First-principles data

MACE-MPA-0 (machine-learned potential) run on ScO2 (C2/m), (010) surface, 6.7 Å film finished: surface formation energy = 1.2 J/m2
DFT (r2SCAN) run on Sc3PtZn3Si2 (P-62m), (10-10) surface, 5.6 Å film finished: surface formation energy = 1.7 J/m2
hybrid DFT (HSE06) run on (11-20)-oriented Ta3NbC2N2 surface (P-6m2), t_film = 7.4 Å (remark: doubtful: it includes the strain energy of another functional's geometry) finished: surface formation energy = 2.9 J/m2
EAM (force field) run on (001)-oriented TaMo3 surface (P4/nmm), t_film = 12.7 Å finished: surface formation energy = 2.3 J/m2
hybrid DFT (HSE06) run on (110)-oriented TiRu3RhAl3 surface (P4mm), t_film = 4.2 Å (remark: doubtful: it includes the strain energy of another functional's geometry) finished: surface formation energy = 2.6 J/m2
r2SCAN+D3(BJ) run on (100)-oriented Rh2O3(II)-type Ga2O3 surface, t_film = 11.0 Å finished: surface formation energy = 1.6 J/m2
hybrid DFT (HSE06) run on (110)-oriented Y5GaAl4 surface (P4/mmm), t_film = 10.1 Å (remark: doubtful: it includes the strain energy of another functional's geometry) finished: surface formation energy = 1.1 J/m2
DFT-LDA run on (001)-oriented Fe2Pd6Ag surface (C2/m), t_film = 7.6 Å (remark: doubtful: it includes the strain energy of another functional's geometry) finished: surface formation energy = 2.5 J/m2
PET-OMat-S (machine-learned potential) run on (110)-oriented SiN2 surface (Pa-3), t_film = 7.9 Å finished: surface formation energy = 4.1 J/m2
DFT (r2SCAN) run on Sc2Pt2Ga3Al (Cm), (010) surface, 8.4 Å film finished: surface formation energy = 1.7 J/m2
SevenNet-l3i5 (machine-learned potential) run on RhCu2 (P-3m1), (0001) surface, 12.5 Å film finished: surface formation energy = 1.3 J/m2
HSEsol run on (110)-oriented CoSn4 surface (Ccce), t_film = 10.9 Å (remark: doubtful: it includes the strain energy of another functional's geometry) finished: surface formation energy = 0.8 J/m2